{"formula": "MoSn2", "sg": "P6222", "xc": "SevenNet-l3i5 (machine-learned potential)", "remark": "doubtful: it relaxed to a cell whose proportions differ from the given one's by over 8%", "formation energy per atom [eV atom⁻¹]": 0.30}
{"formula": "PtZnAl4", "case": "(100) slab, thickness of about 9 Å, with substitution of the outermost Al by Tl", "xc": "PBE", "E_vac − EF [eV]": 3.80}
{"formula": "WMoSe3Te", "sg": "P3m1", "case": "iodine at the selenium position (site 2 of 6), sublattice concentration 1/18", "xc": "LDA", "remark": "doubtful: the moment doesn't fit the electron count, so bands are partly filled on this k-mesh", "total spin moment per cell [μB]": 0.542, "largest atomic spin magnetic moment [μB]": 0.104}
{"formula": "HfZrNbN3", "sg": "P3m1", "xc": "r²SCAN", "mean density of states in a window of roughly ±0.2 eV centred on EF [states/eV per atom]": 0.331}